Calculated properties

compound; symmetry; case; theory; remark; result
gaseous InHF2; -; name: difluorohydridoindium; ωB97M-V//ωB97X-D3(BJ); not checked against measurements; "vertical IP 12.75 eV; IE_ad (rearranged cation structure) 8.92 eV; VEA 0.16 eV; adiabatic electron affinity 1.50 eV; vertical electron detachment energy of the anion 2.54 eV"
Ru(0001), with a quarter layer of O in hcp hollows (2×2); -; C atom (bonded to 3 H and Hf, and to Ru of the surface) of intact adsorbed HfCp2Me2, coverage 0.99 per nm²; r2SCAN ΔSCF on r2SCAN+rVV10 geometries; "its lab check passed, but had no case like this; at best metastable, as a reacted form is lower"; C 1s XPS peak position on a Fermi-referenced binding-energy scale calibrated with one measured line 283.95 eV
beta-silicon nitride; -; defect pair of O replacing N and O replacing N (O_N–O_N), charge 0, on the N site with 3 Si at 1.73 to 1.74 Å; r²SCAN; such values missed their lab check; "initial-state N 1s BE shift vs. pristine bulk (one atom, 3.3 Å from defect center) -0.12 eV; initial-state N 1s BE shift vs. pristine bulk (one atom, 3.5 Å from defect center) 0.10 eV; initial-state N 1s BE shift vs. pristine bulk (one atom, 3.6 Å from defect center) 0.08 eV; N 1s binding energy shift from the defect-free crystal in the initial-state approximation, for one atom 3.9 Å from the defect centre (lower value of 2 site types at this distance) -0.12 eV; initial-state ΔEB(N 1s) w.r.t. perfect crystal (one atom at r = 3.9 Å from defect center, higher-valued of 2 site types at this r) 0.34 eV; initial-state N 1s BE shift vs. pristine bulk (one atom, 4.5 Å from defect center) -0.23 eV"
rhombohedral BTO; -; C replacing O (C_O); DD-RSH-CAM; a charge may not be stable; "(+4/+1) thermodynamic transition level above the valence band edge 3.45 eV; (+4/+1) thermodynamic transition level below the conduction band edge 1.85 eV"
initially unpassivated, dimerized silicon (100) in the buckled p(2×2) structure, after taking up 6.8 HF per nm² by adsorption; -; 1.18 nm² cell; RPBE//r2SCAN+rVV10; "a rebuilt layer, which a real surface needn't reach; r2SCAN+rVV10 missed its lab check on level shifts"; change in vacuum level on surface modification, aligned to the potential in the slab interior 0.60 eV
amorphous SiBCN with 8 at.% H (Si28B24N54C8H10 model); -; one Ne atom, at one cell's bottleneck, in a ring of 3 Si, 4 B, 1 C and 6 N atoms, centred 1.41 Å from the nearest atom of the undisturbed glass, closest contact Ne to H 1.88 Å; PBE0-D3(BJ) on r2SCAN+rVV10 geometries; "not checked against measurements; the glass is a bond-switching model"; "ETS − E_gas for permeation (TS: highest point of the easiest path through the glass, gas: free-gas reference state) 0.89 eV; diffusion energy barrier ΔE_diff (top of the easiest pathway through the glass, with the lowest-energy site as zero) 0.98 eV"
bare AlN(10-10); -; reacted WF6 (split into F4W (on Al and N) and 2 × F (on Al)), coverage 1.08 per nm²; r2SCAN on r2SCAN+rVV10 geometries; other products may be lower; adsorption-induced vacuum level shift ΔE_vac (relative to the surface without adsorbate) 1.97 eV
detachment of the CCHCHCHCH ring from Co(cyclo[CCHCHCHCH])* on Co(0001), with both the ring and Co remaining adsorbed; -; -; harmonic transition-state theory on rev-vdW-DF2; "this method missed its lab check on barriers; the saddle has no imaginary mode on a rigid slab"; "log10(k1/s⁻¹), forward step, T = 200 °C 4.8; log10(k1/s⁻¹), forward step, T = 300 °C 6.1; log10(k1/s⁻¹), forward step, T = 400 °C 7.1; log10 of the backward rate constant in site⁻¹ s⁻¹ at 300 °C and unit coverages 11.1"
gas-phase DEA channel MoO(OH)2 + e⁻ → MoO(OH)⁻ + OH; -; -; ωB97M-V//ωB97X-D3(BJ); "not checked against measurements; a ground state's spin is unsure"; thermodynamic energy threshold E_thr at 0 K 3.33 eV
a-InGaZnO (In:Ga:Zn = 4:1:1); -; "O atom (bonded to 4 In; 3.09 Å from the defect) at interstitial H (charge -1; as a hydroxyl; nearest metals In at 2.6 Å, In at 2.6 Å, Zn at 2.7 Å, In at 2.8 Å and In at 2.8 Å)"; LAK on r2SCAN geometries; "such values missed their lab check; a learned potential made the glass; metals trap two of the electrons, and in HSE06 such forms are almost never as stable as charge +1"; ¹⁷O quadrupole coupling constant (C_Q) 2.45 MHz
amorphous TiO2 film surface with an areal OH density of 4.1/nm²; -; "reaction [C6H5N]H* + Ru(EtCp)2 → [C6H5N]Ru(EtCp)* + EtCpH (Ru(EtCp)2 = bis(ethylcyclopentadienyl)ruthenium) at a full inhibitor layer of aniline (bound by aniline + OH* → C6H6N* + H2O; 2.7 per nm²), 1.46 nm² cell, gas at 10 Pa"; transition-state theory on rev-vdW-DF2//r2SCAN+rVV10; "not checked against measurements; an unconfirmed saddle; one patch of a glass that a learned potential made; with estimated vibrations"; "Arrhenius activation energy of the reaction from the adsorbed state at 250 °C 2.40 eV; lg(k/s⁻¹) for the reaction starting from the adsorbed state, 250 °C -10.4; log10 of the backward rate constant (s⁻¹) at 250 °C 5.4; decadic logarithm of the reaction probability per incident molecule at 250 °C -19.9"
amorphous Al2O3 film surface with an areal OH density of 7.2/nm²; -; reaction OH* + MeSO3H → O3SMe* + H2O (MeSO3H = methanesulfonic acid), 1.11 nm² cell; rev-vdW-DF2//r2SCAN+rVV10; "not checked against measurements; one patch of a glass that a learned potential made; the slab has a lower form"; "reaction energy with the products still adsorbed, referenced to the separated reactants -1.49 eV; ΔEr for non-interacting reactants going to non-interacting products -0.17 eV; energy cost of desorbing the volatile by-product 1.31 eV"
5-layer stack of WS2 in AbA BaB CbC BcB CbC stacking; -; sites lettered from the bottom, anions in capitals; r2SCAN+rVV10; not checked against measurements; "VB edge position at Γ relative to E_vac on the upper side -5.306 eV; wavefunction weight on layer 1 from the bottom at the valence band edge Ev 10 %; wavefunction weight on layer 2 from the bottom at the valence band edge Ev 36 %; wavefunction weight on layer 3 from the bottom at the valence band edge Ev 34 %; wavefunction weight on layer 4 from the bottom at the valence band edge Ev 16 %; wavefunction weight on layer 5 from the bottom at the valence band edge Ev 3 %"
Co adatom on a free-standing graphene sheet with a C monovacancy edged by 3 N dopants, one on each rim site; -; -; RPBE on r2SCAN+rVV10 geometries; the same calculation in r2SCAN+rVV10 missed its lab check; "binding energy at the most stable site, relative to the free atom (positive = bound) 4.06 eV; ETS (through-sheet penetration, free atom = 0) -2.28 eV; energy at the most stable site relative to an adatom on the pristine sheet -3.92 eV; energy at the top of the pass-through path measured from the adatom state on the pristine monolayer -2.14 eV"
wurtzite-structure AlN containing 16.7 at.% boron and 16.7 at.% lutetium relative to total cations; -; stress-free, one quasi-random Al32B8Lu8N48 cell; r2SCAN+rVV10; not checked against measurements; "lattice constant a 3.157 angstrom; lattice parameter c 4.919 angstrom"
a-InGaZnO (In:Ga:Zn = 1:3:6); -; "Ga atom (bonded to 4 O; 3.27 Å from the defect) at an O vacancy (charge +2; the missing O was bonded to 1 Ga and 3 Zn; nearest metals Zn at 2.1 Å, Zn at 2.4 Å, Ga at 2.5 Å, Ga at 2.9 Å and Zn at 3.2 Å)"; HSE06 on r2SCAN geometries; "such values missed their lab check; a learned potential made the glass; the structure isn't a minimum in HSE06; includes a lasting rearrangement of the glass"; ⁷¹Ga C_Q -15.9 MHz
Ga2O3(010) (β phase, bare surface); -; reaction Ga(HCOO)3* + 3 H* (on O) → Ga vacancy holding 3 H + Ga(HCOO)3(g) at a top Ga atom (originally bonded to 3 O), 1.37 nm² cell; rev-vdW-DF2//r2SCAN+rVV10; "not checked against measurements; a state may be metastable; the surface is metastable, as it has a lower form"; energy to desorb the etch product 4.15 eV
electron-impact ion-pair formation from gas-phase CrOCl3 giving CrOCl2⁺ and Cl⁻; -; -; ωB97M-V//ωB97X-D3(BJ); not checked against measurements; thermodynamic energy threshold E_thr at 0 K 9.11 eV
polar orthorhombic hafnia; Pca21; defect pair of Al replacing Hf and an interstitial H atom (Al_Hf–H_i), charge -2, C1 symmetry, atom: the defect's H, with 3 Hf and 5 O as neighbours; r²SCAN; -; "Einstein frequency along the stiffest axis (all other atoms fixed) 1556 cm-1; single-atom vibrational frequency along the axis of intermediate stiffness with all other atoms frozen 1162 cm-1; Einstein wavenumber along the softest principal axis (all other atoms fixed) 1087 cm-1"
RhHg2; P4/mmm; r2SCAN structure; PBEsol + Boltzmann transport with a constant mean free path; not checked against measurements; "transverse Lorentz-force magnetoresistance Δρ/ρ (mean over three axes, B × MFP = 100 T nm) 1.1 %; transverse Lorentz-force magnetoresistance Δρ/ρ (mean over three axes, B × MFP = 1000 T nm) 23 %; orbital Δρ∥/ρ0 averaged over three axes at Bℓ = 100 T·nm 0.26 %; orbital Δρ∥/ρ0 averaged over three axes at Bℓ = 1000 T·nm 7.5 %"
non-polar Pbcn phase of Hf0.5Zr0.5O2 with 6.25% of the cations replaced by Ti; -; clamped to the polar phase's (001) plane at 0% biaxial strain, in its own lowest orientation, one quasi-random Hf15Zr15Ti2O64 cell; r2SCAN+rVV10; -; "effective coordination number around Ti 5.7; average bond length of Ti 1.980 angstrom; effective coordination number around Hf 5.9; average bond length of Hf 2.090 angstrom; effective coordination number around Zr 5.8; average bond length of Zr 2.107 angstrom"
titanium disilicide (TiSi2); Fddd; interstitial N atom (N_i), under 1 bar of N2, if no compound forms; r²SCAN; not checked against measurements; "log₁₀ ceq (dissolved N atoms per host atom, T = 100 °C) -12.5; log₁₀ ceq (dissolved N atoms per host atom, T = 400 °C) -9.0; log₁₀ ceq (dissolved N atoms per host atom, T = 800 °C) -7.4"
Si:Al (Fd-3m, [Al] = 7.7×10²⁰ cm⁻³, 1.56% of Si sites); -; periodic array of neutral dopants, at the undoped r2SCAN lattice, no spin-orbit coupling; HSE06 on r2SCAN geometries; this method missed its lab check; "calculated band-gap change ΔEg for jellium hole doping of the pure host to the same carrier concentration -0.007 eV; conductivity effective mass of the undoped host with an equal hole concentration in jellium 0.367 m_0; unscreened plasma energy of the pristine host with as many holes and a uniform compensating background charge 1.70 eV"
gas-phase dissociative ionization e⁻ + AlMe2Et → AlMeEt + CH3⁺ + 2 e⁻; -; -; PBE0-D3(BJ)//ωB97X-D3(BJ); not checked against measurements; thermodynamic energy threshold E_thr at 0 K 13.35 eV
a-InGaZnO (In:Ga:Zn = 1:3:2); -; "In atom (neighbours O at 2.08, 2.12, 2.13, 2.16 and 2.28 Å; nearest metal Ga at 3.09 Å; 2.58 Å from the defect) at interstitial H (charge +1; as a hydroxyl; nearest metals Ga at 2.4 Å, Zn at 2.6 Å, In at 2.6 Å, Ga at 2.7 Å and Zn at 2.9 Å)"; HSE06 on r2SCAN geometries; "such values missed their lab check, which had only other elements; a learned potential made the glass"; "¹¹⁵In quadrupolar coupling constant C_Q 303 MHz; asymmetry ηQ of the quadrupole coupling tensor 0.12"
Al0.25Ga0.75N/GaN(0001) with the Al0.25Ga0.75N coherently strained to the substrate; -; "Ga atom (bonded to 1 H at 1.83 Å and 4 N at 1.97 to 2.03 Å; bonded to the added H; 6.1 Å into the GaN from the interface at the Ga face (0001) of GaN) at interstitial H (charge -1; 5.5 Å into the GaN from the interface at the Ga face (0001) of GaN) in a stack"; PBEsol ΔSCF on HSE06 geometries; "atoms' shifts narrowly missed their lab check; one small model of the interface; the alloy is an ordered stand-in"; "Ga 2p core-level shift relative to the mean binding energy inside defect-free GaN -0.66 eV; Ga 2p initial-state shift with respect to the average binding energy in the interior of the GaN without the defect -0.64 eV; core-hole screening term in the gallium 2p photoemission shift from the mean line inside the GaN before the defect is introduced -0.02 eV"
the reaction Co(cyclo[CCHCHCHCH])* → Co* + cyclo[CCHCHCHCH]* on Co/Si-terminated CoSi(100); -; -; r2SCAN+rVV10//rev-vdW-DF2; "the same calculation in rev-vdW-DF2 missed its lab check; the energy of spin polarization is rev-vdW-DF2's; no saddle was found on the path; the slab's lower magnetic state isn't used"; barrier along the proposed path, relative to the adsorbed reactant 2.31 eV
amorphous SiO2 with 4.1 OH per nm²; -; "gain peak (mostly the antisymmetric C-H stretch of CH3 bonded to N; the higher in wavenumber of 2 such) in the infrared difference spectrum (after less before, reacting groups only, field normal to the surface, 20 cm-1 line width) of the step O-H* + O-Hf(NEtMe)3* → (O)2Hf(NEtMe)2* + HNEtMe (earlier: Hf(NEtMe)4 binds at O-H and loses NEtMe as HNEtMe), 1.5 nm² cell"; r2SCAN+rVV10; "not checked against measurements; one small patch, and a learned potential made the glass; the product may have lower forms"; IR intensity increase ΔI per cell, as one line of the same peak height 16 km/mol
gas-phase elimination of the NH2⁻ anion from Ti(NH2)3⁻ to leave Ti(NH2)2; -; -; ωB97M-V//ωB97X-D3(BJ); "not checked against measurements; a ground state's spin is unsure; spin-contaminated; more diffuse functions might bind the anion more; the ion is at best metastable"; fragmentation energy at 0 K 3.26 eV
H interstitial in amorphous In-Ga-Zn-O (In:Ga:Zn = 1:2:1); -; mean over 3 sites with 2 In around the hydroxyl's O; HSE; "a learned potential made the glass; not checked against measurements"; minimum activation energy for a single proton jump to another O, charge state +1 1.14 eV
the reaction SiH2OC(CH3)(CHC(CH3)(O))* → acac* + SiH2* on Sc/Si-terminated ScSi(010) (axes c < a < b); -; acac: acetylacetonate; harmonic transition-state theory on rev-vdW-DF2; "this method missed its lab check on barriers; the program warned about an electronic state"; "log10(k1/s⁻¹), forward step, T = 200 °C 9.6; log10(k1/s⁻¹), forward step, T = 300 °C 10.3; log10(k1/s⁻¹), forward step, T = 400 °C 10.7; log10 of the backward rate constant in site⁻¹ s⁻¹ at 300 °C and unit coverages 5.0"
gaseous bis(ethylcyclopentadienyl)magnesium (Mg(EtCp)2); -; "C atom (bonded to 2 H and 2 C; one of 2 alike), isolated molecule"; r2SCAN+rVV10; -; "C–H bond length 1.09 angstrom; length of the shortest carbon–carbon bond 1.50 angstrom; longest C–C bond length 1.53 angstrom"